crystal, space group, theory, result
Co2Sc2O7, I41/a, r2SCAN+U, average net Bader charge per Co atom 1.72 e; average net Bader charge per Sc atom 2.14 e; average net Bader charge per O atom -1.10 e
K3Li2Ba3Al4O20B6F, P-62c, DFT (r2SCAN), average net Bader charge per F atom -0.89 e